r2SCAN molecular dynamics gives one impact of a neutral 14.3 eV Xe atom on bare Pt(111) (incident at 45° from the normal, on a line that passes 1.69 Å from Pt at the top and 0.41 Å from Pt at the top, slab at 0 K, depths below the host's highest atom, negative above it) (remark: one trajectory, not a mean) a slab KE at t = 77.5 fs of 0.72 eV, a slab KE at t = 91.4 fs of 2.11 eV, a slab KE at t = 128.8 fs of 3.19 eV, a slab KE at t = 165.8 fs of 2.38 eV, a slab KE at t = 202.2 fs of 2.10 eV and a slab KE at t = 238.6 fs of 1.97 eV. r2SCAN molecular dynamics gives one impact of a neutral 15 eV He atom on adsorbate-free W(100) (incident along the normal, on a line that passes 1.46 Å from W at the top and 1.59 Å from W at the top, slab at 0 K, depths below the host's highest atom, negative above it) (remark: one trajectory, not a mean) a slab KE at t = 17.8 fs of 0.45 eV, a slab KE at t = 18.4 fs of 0.60 eV, a slab KE at t = 37 fs of 2.96 eV, a slab KE at t = 56.4 fs of 4.05 eV, a slab KE at t = 70.9 fs of 3.60 eV and a slab KE at t = 84.9 fs of 2.87 eV. r2SCAN molecular dynamics gives one impact of a neutral 5 eV Cl atom on Si(100)-(2×1):F with one F per dimer Si atom (incident along the normal, on a line that passes 1.31 Å from Si 2.5 Å below the top and 0.63 Å from Si 3.9 Å below the top, slab at 0 K, depths below the host's highest atom, negative above it) (remark: the total energy wasn't well conserved; one trajectory, not a mean) a slab KE at t = 1.3 fs of 0.00 eV, a slab KE at t = 13.2 fs of 0.00 eV, a slab KE at t = 25.3 fs of 0.02 eV, a slab KE at t = 37.6 fs of 0.14 eV, a slab KE at t = 50.1 fs of 0.40 eV and a slab KE at t = 62.2 fs of 0.74 eV.